Calculated properties

crystal	symmetry	method	result
MnCu₃Zn₆	P2₁/m	DFT-r2SCAN	shortest Cu–Zn bond length 2.58 Å; shortest Zn–Zn distance 2.60 Å; shortest Mn–Mn distance 2.63 Å
C₁₀H₁₁NO₄	P-1	r²SCAN+rVV10	shortest C–H bond length 1.08 Å; shortest C–O bond length 1.22 Å; shortest O–N bond length 1.23 Å; shortest C–C distance 1.38 Å